Computed values

alpha-quartz GeO2 (P3121, no. 152), Si_Ge, charge state 0 | DFT (r2SCAN) | ⟨q_Bader⟩ over 4 O atoms at 1.6 Å from the defect centre -1.45 e | ⟨q_Bader⟩ over 4 Ge atoms at 3.1 Å from the defect centre 2.54 e | ⟨q_Bader⟩ over 4 O atoms at 3.4 Å from the defect centre -1.26 e | ⟨q_Bader⟩ over 2 O atoms at 3.6 Å from the defect centre -1.26 e | Bader charge of one O atom 4.0 Å from the defect center -1.26 e